Formula, Symmetry, Case, Method, Calculated band gap [eV]
Sr2ScO3Cl, P4/nmm, -, DFT-HSE06, 5.55
monoclinic Ca₂Fe₃O₈, "C2, monoclinic", -, DFT-r2SCAN, 0.38
OH2I2Cl, C2, -, r2SCAN+D4, 0.00
orthorhombic K₂IrBrF₅, "Cmcm, orthorhombic", -, DFT-r2SCAN, 0.00
orthorhombic KMnFeSe₃, "C222₁, orthorhombic", -, DFT-HSE06, 1.46
monoclinic CrCoB₈, "P2/m, monoclinic", nonmagnetic calculation, DFT-r2SCAN, 0.00
orthorhombic CsMg₂Zn₂P₃, "Pmmm, orthorhombic", -, DFT-HSE06, 1.79
orthorhombic CsAuGa, "Cmce, orthorhombic", -, DFT-HSE06, 0.00